With r²SCAN+D3(BJ), we obtain for a 2D sheet of TiMo₄S₈Se₂ [Cm, no. 8] (layer count 1) (remark: doubtful) an ionization energy of 5.90 eV.
With DFT-PBEsol, we obtain for the (110) surface of CsVCl6 [F-43m] (10.6 Å film) an ionization energy of 7.03 eV.
Calculations on a 2D sheet of Pb₅S₂I₆ [C2/m, no. 12] (2 layers thick) with r²SCAN+rVV10 yield an ionization energy of 6.06 eV.
Calculations on the (0 1 0) surface plane of BaMo₂F₈ [Immm, no. 71] (8.3 Å thin film) with WC (remark: not the ground state) yield an ionization energy of 4.87 eV.
Calculations on the (112̄0) surface plane of BiSF [P6₃mc, no. 186] (4.0 Å thin film) with r²SCAN+rVV10 yield an ionization energy of 5.92 eV.
With DFT-HSE06, we obtain for the (0 1 0) surface plane of Ag₂CdGeSeTe₃ [Cm, no. 8] (4.4 Å thin film) an ionization energy of 5.75 eV.
Calculations on a 2D sheet of Hf₂Sn₃Se₁₀ [C2/m, no. 12] (2 layers thick) with r²SCAN+D3(BJ) yield an ionization energy of 6.15 eV.
Calculations on a 2D sheet of La₂GeI₂ with DFT-r2SCAN yield an ionization energy of 5.07 eV.
With HSEsol, we obtain for the (0 0 1) surface plane of LuAlO₃ perovskite (5.1 Å thin film) an ionization energy of 6.86 eV.
With optB86b-vdW, we obtain for the (0 0 1) surface plane of SnN₂ [Pa3̄, no. 205] (12.7 Å thin film) an ionization energy of 4.35 eV.
With DFT (LDA), we obtain for a 2D sheet of GeTe [R3̄m, no. 166] (2 layers thick) an ionization energy of 4.42 eV.
Calculations on the (0 1 0) surface plane of Rb₃Li₂I₅ [Immm, no. 71] (6.1 Å thin film) with DFT-HSE06 yield an ionization energy of 6.13 eV.
Calculations on a 2D sheet of CrS₂ [R3m, no. 160] (3 layers thick) with LAK (remark: doubtful) yield an ionization energy of 5.77 eV.
Calculations on the (1 0 0) surface plane of Cs₂PbBrI₃ [Immm, no. 71] (8.8 Å thin film) with DFT-PBEsol yield an ionization energy of 4.95 eV.
With HISS, we obtain for the (0 0 1) surface plane of CaZnAs [C2/m, no. 12] (12.7 Å thin film) an ionization energy of 3.42 eV.
With HSEsol, we obtain for the (100) surface of LiAgMoO4 [I-4] (10.1 Å film) an ionization energy of 8.12 eV.
Calculations on the (010) surface of CuHg2InSe4 [Cm] (4.2 Å film) with DFT-HSE06 yield an ionization energy of 5.88 eV.
Calculations on the (0 1 0) surface plane of NaLiTe [Pnma, no. 62] (6.8 Å thin film) with DFT (LDA) yield an ionization energy of 4.94 eV.
Calculations on the (0 0 1) surface plane of InGaTe₃ [P2₁/c, no. 14] (11.0 Å thin film) with DFT-HSE06 yield an ionization energy of 5.58 eV.
Calculations on the (1 1 1) surface plane of Rb₂PdI₆ [Fm3̄m, no. 225] (12.8 Å thin film) with DFT-PBEsol yield an ionization energy of 5.36 eV.
Calculations on the (0001) surface plane of La₂Se₃ [R3̄c, no. 167] (6.5 Å thin film) with DFT-HSE06 yield an ionization energy of 4.84 eV.
With r²SCAN+D3(BJ), we obtain for a 2D sheet of ZrSn₂S₆ [P3̄1m, no. 162] (3 layers thick) an ionization energy of 6.90 eV.
Calculations on a 2D sheet of HfZrTi₂S₈ [C2/m, no. 12] (layer count 1) with TASK yield an ionization energy of 6.50 eV.
Calculations on a 2D sheet of InSiS₃ [P3̄1m, no. 162] (layer count 1) with DFT (LDA) yield an ionization energy of 6.37 eV.
With r²SCAN+D3(BJ)-ATM, we obtain for the (0 0 1) surface plane of CdHfF₆ [Fm3̄m, no. 225] (12.6 Å thin film) an ionization energy of 9.97 eV.
Calculations on a neutral Ge vacancy in a sheet of AlGeTe₃ (40-atom host supercell) with HSEsol (remark: doubtful) yield an ionization energy of 5.84 eV.
Calculations on the (0 1 0) surface plane of Sr₂ZrSnO₆ [P2₁/c, no. 14] (11.5 Å thin film) with DFT-HSE06 yield an ionization energy of 6.89 eV.
With r²SCAN+D3(BJ), we obtain for the (11-20) surface of KYO2 [P63/mmc] (6.9 Å film) an ionization energy of 3.47 eV.
With vdW-DF-cx, we obtain for the (112̄0) surface plane of Mg₂Pb₃S₄Se [R3̄m, no. 166] (8.0 Å thin film) (remark: doubtful: the cells may differ in a second way, such as a distortion that only some of them made, so their differences needn't come from the stated change) an ionization energy of 4.96 eV.
Calculations on the (1 0 0) surface plane of Rb₂NiSb₂ [Cmcm, no. 63] (14.7 Å thin film) with DFT (LDA) yield an ionization energy of 2.85 eV.
Calculations on the (1 0 0) surface plane of HfTiS₄ [P2₁, no. 4] (17.4 Å thin film) with DFT (LDA) yield an ionization energy of 6.25 eV.
With r²SCAN+D4+SOC, we obtain for the (1 1 0) surface plane of RaF₂ [Fm3̄m, no. 225] (4.5 Å thin film) an ionization energy of 6.78 eV.